According to DFT (PBEsol), TaNbV3 (space group #8) has a density of states N(E) averaged over approximately E_F ± 0.4 eV of 1.471 states/eV per atom, a modulus of rigidity (Hill average) of 28.38 GPa, an aggregate Young's modulus Y (VRH) of 81.14 GPa, a max. Γ phonon freq. (computed cell) of 227.6 cm⁻¹, a TaNb4–TaV4 mixing energy (I4/m endmembers as reference) of 32.63 meV atom⁻¹ and a ν_H of 0.429.

At the r2SCAN+rVV10 level, Fe2Ga (space group #140) shows an average volume per atom of 13 Å³/atom.

At the r2SCAN meta-GGA level, SbGa3P2As2 (space group #156) (at 4 GPa) shows a density of states N(E) averaged over approximately E_F ± 0.2 eV of 0.247 states/eV per atom.

According to r2SCAN meta-GGA, Sb2SO6 (space group #15) (-0.75% biaxial strain in the (010) plane) has a theoretical minimum direct energy gap of 3.778 eV.

According to HISS+SOC, SrRhSi (space group #129) (on the lattice of SrCoSi) has a theoretical band gap of 0.0 eV.

At the rVV10 level, InAl4AsSb4 (space group #160) shows a theoretical band gap of 0.0 eV.

According to HSE06+D3(BJ), AsOF (space group #33) (+2% uniaxial strain along [001]) has an average volume per atom of 17 Å³/atom.

At the r2SCAN meta-GGA level, FrCs5H2F4 (space group #12) shows a density ρ of 4.612 g cm⁻³, an average nearest-neighbour interatomic distance of 3.040 Å, an a-axis lattice constant of 22.64 Å, a b-axis lattice constant of 4.335 Å, a unit-cell edge length c of 7.510 Å and a lattice angle β of the conventional cell of 109.4 degrees.

According to rVV10, Mn3Te4 (space group #166) has a C44 of 10.22 GPa, a maximum spin magnetic moment on a single atom of 4.136 μB and a ν_H of 0.297.

At the PBEsol+DMFT level, CuNiO2 (space group #12) shows a largest screened d-shell local moment in the paramagnetic phase of 1.413 μB, a maximum instantaneous local moment of a d shell of 1.675 μB and a quasiparticle mass enhancement of 3.624.

At the PET-MAD-S 1.6+D3(BJ) (machine-learned potential) level, BeHg7SSe7 (space group #156) shows an average volume per atom of 27 Å³/atom.

At the AFQMC level, MgCdZnO3 (space group #8) shows a cohesion energy of 3.980 eV atom⁻¹.